Simulation summary

## SrCa4Mg (space group P4/mmm)
PET-MAD-S 1.6 (machine-learned potential) results
elastic stiffness coefficient c44: 17.39 GPa
Hill-averaged Poisson ratio: 0.237
aggregate compressional wave velocity VP: 4.187 km s⁻¹
isotropic aggregate VS: 2.459 km s⁻¹
Debye temperature from elastic constants: 234.4 K

## TaRh2Al (space group P4/mmm, No. 123)
PET-OMAD-S (machine-learned potential) results
elastic stiffness coefficient c44: 113.5 GPa
Hill-averaged Poisson ratio: 0.294
aggregate compressional wave velocity VP: 5.402 km s⁻¹
isotropic aggregate VS: 2.920 km s⁻¹
Debye temperature from elastic constants: 400.0 K